Calculated properties

At the DFT-r2SCAN level, Bi2Ti4O11 [C2/m] shows a Bi 6s electron count per atom (filled states) of 1.8, a normalized first moment of the occupied Bi 6s projected density of states about the VBM of -8.30 eV, a Bi 6p electron count per atom (filled states) of 1.3, a normalized first moment of the occupied Bi 6p projected density of states about the VBM of -3.46 eV, a Ti 3d electron count per atom (filled states) of 1.9 and a normalized first moment of the occupied Ti 3d projected density of states about the VBM of -3.45 eV.
At the DFT-r2SCAN level, BaAu6Sn4 [P-6] shows a Ba 5p electron count per atom (filled states) of 6.0, a normalized first moment of the occupied Ba 5p projected density of states about E_F of -13.85 eV, an Au 5d electron count per atom (filled states) of 9.7, a normalized first moment of the occupied Au 5d projected density of states about E_F of -4.68 eV, a Sn 5s electron count per atom (filled states) of 1.7 and a normalized first moment of the occupied Sn 5s projected density of states about E_F of -7.13 eV.
At the DFT-r2SCAN level, Ni2BaAs4 [Immm] shows an As 4p electron count per atom (filled states) of 3.7 and a normalized first moment of the occupied As 4p projected density of states about E_F of -4.02 eV.
According to DFT-r2SCAN, Ir2La3Si4 [C2/m] has a Si 3p electron count per atom (filled states) of 2.9 and a normalized first moment of the occupied Si 3p projected density of states about E_F of -3.12 eV.
According to r²SCAN+rVV10, ZrU3Tl3S8 [R-3m] has a Tl 6s electron count per atom (filled states) of 1.9, a normalized first moment of the occupied Tl 6s projected density of states about E_F of -5.81 eV, a Tl 6p electron count per atom (filled states) of 0.9, a U 6d electron count per atom (filled states) of 2.2, a U 5f electron count per atom (filled states) of 3.0 and a normalized first moment of the occupied U 5f projected density of states about E_F of -0.96 eV.
At the r²SCAN+rVV10 level, C16H13NO5S2Se [P2_1] shows a C 2p electron count per atom (filled states) of 2.8, a normalized first moment of the occupied C 2p projected density of states about the VBM of -4.87 eV, a H 1s electron count per atom (filled states) of 0.7, a normalized first moment of the occupied H 1s projected density of states about the VBM of -5.84 eV, an O 2p electron count per atom (filled states) of 4.7 and a normalized first moment of the occupied O 2p projected density of states about the VBM of -3.49 eV.
At the DFT-r2SCAN level, Hg2BiKF8 [Pmmm] shows a Hg 5d electron count per atom (filled states) of 9.9, a normalized first moment of the occupied Hg 5d projected density of states about the VBM of -3.77 eV, a F 2p electron count per atom (filled states) of 5.7 and a normalized first moment of the occupied F 2p projected density of states about the VBM of -2.33 eV.
At the DFT-r2SCAN level, η-Fe3Nb3N shows a Nb 4d electron count per atom (filled states) of 4.1, a normalized first moment of the occupied Nb 4d projected density of states about E_F of -2.66 eV, a Fe 3d electron count per atom (filled states) of 6.7, a normalized first moment of the occupied Fe 3d projected density of states about E_F of -2.75 eV, a N 2p electron count per atom (filled states) of 4.0 and a normalized first moment of the occupied N 2p projected density of states about E_F of -6.09 eV.
At the DFT-r2SCAN level, BiKCsF6 [P-31c] shows a Bi 6p electron count per atom (filled states) of 0.9, a normalized first moment of the occupied Bi 6p projected density of states about the VBM of -4.76 eV, a F 2p electron count per atom (filled states) of 5.6 and a normalized first moment of the occupied F 2p projected density of states about the VBM of -3.23 eV.
At the r²SCAN+U+rVV10 level, VOHCl [R3m] shows a V 3d electron count per atom (filled states) of 3.5, a normalized first moment of the occupied V 3d projected density of states about the VBM of -0.89 eV, an O 2p electron count per atom (filled states) of 5.1, a normalized first moment of the occupied O 2p projected density of states about the VBM of -5.42 eV, a H 1s electron count per atom (filled states) of 0.3 and a normalized first moment of the occupied H 1s projected density of states about the VBM of -8.07 eV.
At the DFT-r2SCAN level, Pb4La5 [Pnma] shows a Pb 6p electron count per atom (filled states) of 2.9 and a normalized first moment of the occupied Pb 6p projected density of states about E_F of -1.52 eV.
According to DFT-r2SCAN, Hf4MoGe3 [I4/mcm] has a Hf 5d electron count per atom (filled states) of 3.1, a normalized first moment of the occupied Hf 5d projected density of states about E_F of -2.28 eV, a Mo 4d electron count per atom (filled states) of 5.2, a normalized first moment of the occupied Mo 4d projected density of states about E_F of -2.35 eV, a Ge 4s electron count per atom (filled states) of 1.2 and a normalized first moment of the occupied Ge 4s projected density of states about E_F of -9.44 eV.
According to DFT-r2SCAN, GaLi2BO4 [I-4] has an O 2p electron count per atom (filled states) of 5.0 and a normalized first moment of the occupied O 2p projected density of states about the VBM of -2.20 eV.
According to r²SCAN+rVV10, C22H28I2N4Ni [P-1] has a N 2p electron count per atom (filled states) of 3.1, a normalized first moment of the occupied N 2p projected density of states about the VBM of -6.54 eV, a H 1s electron count per atom (filled states) of 0.7, a normalized first moment of the occupied H 1s projected density of states about the VBM of -6.07 eV, a Ni 3d electron count per atom (filled states) of 8.8 and a normalized first moment of the occupied Ni 3d projected density of states about the VBM of -0.94 eV.
At the DFT-r2SCAN level, AlSr2Ba [P4/mmm] shows a Ba 5p electron count per atom (filled states) of 6.0, a normalized first moment of the occupied Ba 5p projected density of states about E_F of -14.64 eV, an Al 3p electron count per atom (filled states) of 3.0 and a normalized first moment of the occupied Al 3p projected density of states about E_F of -1.04 eV.
According to r²SCAN+rVV10, C16H24CoN6O12 [P-1] has a C 2p electron count per atom (filled states) of 2.4, a normalized first moment of the occupied C 2p projected density of states about the VBM of -6.41 eV, an O 2p electron count per atom (filled states) of 4.7 and a normalized first moment of the occupied O 2p projected density of states about the VBM of -4.73 eV.
At the DFT-r2SCAN level, CuRh3Sr2As4 [P-4m2] shows a Rh 4d electron count per atom (filled states) of 8.4, a normalized first moment of the occupied Rh 4d projected density of states about E_F of -2.64 eV, a Cu 3d electron count per atom (filled states) of 9.8, a normalized first moment of the occupied Cu 3d projected density of states about E_F of -3.10 eV, an As 4s electron count per atom (filled states) of 1.7 and a normalized first moment of the occupied As 4s projected density of states about E_F of -11.62 eV.
According to DFT-r2SCAN, SrCaSi4 [P-3m1] has a Si 3p electron count per atom (filled states) of 3.2 and a normalized first moment of the occupied Si 3p projected density of states about E_F of -3.77 eV.
According to DFT-r2SCAN, RuSrO4 [I4_1/a] has a Ru 4d electron count per atom (filled states) of 5.4, a normalized first moment of the occupied Ru 4d projected density of states about the VBM of -5.85 eV, an O 2p electron count per atom (filled states) of 4.8 and a normalized first moment of the occupied O 2p projected density of states about the VBM of -3.92 eV.
According to r²SCAN+rVV10, BaNaSbS3 [P2_1/c] has a Ba 5p electron count per atom (filled states) of 6.0, a normalized first moment of the occupied Ba 5p projected density of states about the VBM of -11.92 eV, a Sb 5s electron count per atom (filled states) of 1.7, a normalized first moment of the occupied Sb 5s projected density of states about the VBM of -8.44 eV, a Sb 5p electron count per atom (filled states) of 2.6 and a S 3p electron count per atom (filled states) of 5.0.
According to DFT-r2SCAN, NaPb2OsO6 [P21/c] has an O 2p electron count per atom (filled states) of 4.9 and a normalized first moment of the occupied O 2p projected density of states about E_F of -3.77 eV.
At the DFT-r2SCAN level, NiBa2Te2F2 [P-4m2] shows a Ba 5p electron count per atom (filled states) of 6.0, a normalized first moment of the occupied Ba 5p projected density of states about E_F of -13.06 eV, a Ni 3d electron count per atom (filled states) of 8.9, a normalized first moment of the occupied Ni 3d projected density of states about E_F of -1.85 eV, a Te 5s electron count per atom (filled states) of 1.8 and a normalized first moment of the occupied Te 5s projected density of states about E_F of -10.89 eV.
At the DFT-r2SCAN level, Zn2Cu2MgSr [P-3m1] shows a Cu 3d electron count per atom (filled states) of 9.9, a normalized first moment of the occupied Cu 3d projected density of states about E_F of -3.05 eV, a Zn 3d electron count per atom (filled states) of 10 and a normalized first moment of the occupied Zn 3d projected density of states about E_F of -7.38 eV.
According to DFT-r2SCAN, In2PdIr [P4/mmm] has an Ir 5d electron count per atom (filled states) of 8.2, a normalized first moment of the occupied Ir 5d projected density of states about E_F of -2.81 eV, a Pd 4d electron count per atom (filled states) of 9.4, a normalized first moment of the occupied Pd 4d projected density of states about E_F of -3.44 eV, an In 5s electron count per atom (filled states) of 1.0 and a normalized first moment of the occupied In 5s projected density of states about E_F of -7.19 eV.
According to DFT-r2SCAN, ErCoC6N6 [P6_3/mmc] has an Er 5d electron count per atom (filled states) of 1.2, a normalized first moment of the occupied Er 5d projected density of states about the VBM of -3.40 eV, a Co 3d electron count per atom (filled states) of 7.6, a normalized first moment of the occupied Co 3d projected density of states about the VBM of -1.66 eV, a C 2p electron count per atom (filled states) of 2.4 and a normalized first moment of the occupied C 2p projected density of states about the VBM of -2.75 eV.
At the DFT-r2SCAN level, Tl5CdLi6 [Immm] shows a Cd 4d electron count per atom (filled states) of 10, a normalized first moment of the occupied Cd 4d projected density of states about E_F of -9.16 eV, a Tl 6s electron count per atom (filled states) of 1.5, a normalized first moment of the occupied Tl 6s projected density of states about E_F of -6.48 eV, a Tl 6p electron count per atom (filled states) of 2.4 and a normalized first moment of the occupied Tl 6p projected density of states about E_F of -2.17 eV.
At the DFT-r2SCAN level, SnRh8Ge2 [Immm] shows a Ge 4s electron count per atom (filled states) of 1.4, a normalized first moment of the occupied Ge 4s projected density of states about E_F of -9.69 eV, a Ge 4p electron count per atom (filled states) of 2.7 and a normalized first moment of the occupied Ge 4p projected density of states about E_F of -4.40 eV.
According to DFT-r2SCAN, Mo4W3Ta [Immm] has a Ta 5d electron count per atom (filled states) of 3.9, a normalized first moment of the occupied Ta 5d projected density of states about E_F of -2.64 eV, a W 5d electron count per atom (filled states) of 4.9, a normalized first moment of the occupied W 5d projected density of states about E_F of -2.93 eV, a Mo 4d electron count per atom (filled states) of 5.2 and a normalized first moment of the occupied Mo 4d projected density of states about E_F of -2.86 eV.
At the r²SCAN+rVV10 level, C4H10I3NZr [P-1] shows a C 2p electron count per atom (filled states) of 3.1, a normalized first moment of the occupied C 2p projected density of states about the VBM of -4.94 eV, an I 5p electron count per atom (filled states) of 5.3 and a normalized first moment of the occupied I 5p projected density of states about the VBM of -1.73 eV.
At the r²SCAN+rVV10 level, TlGeI3 [Pnma] shows an I 5p electron count per atom (filled states) of 5.2 and a normalized first moment of the occupied I 5p projected density of states about the VBM of -1.97 eV.
At the DFT-r2SCAN level, In3RhLa3Ge2 [P-62m] shows a La 5d electron count per atom (filled states) of 2.2, a normalized first moment of the occupied La 5d projected density of states about E_F of -2.37 eV, a La 4f electron count per atom (filled states) of 0.2, a normalized first moment of the occupied La 4f projected density of states about E_F of -1.82 eV, a Rh 4d electron count per atom (filled states) of 8.3 and a normalized first moment of the occupied Rh 4d projected density of states about E_F of -2.46 eV.
At the DFT-r2SCAN level, Al3Ru2 [I4/mmm] shows a Ru 4d electron count per atom (filled states) of 7.7, a normalized first moment of the occupied Ru 4d projected density of states about E_F of -2.29 eV, an Al 3p electron count per atom (filled states) of 2.0 and a normalized first moment of the occupied Al 3p projected density of states about E_F of -3.94 eV.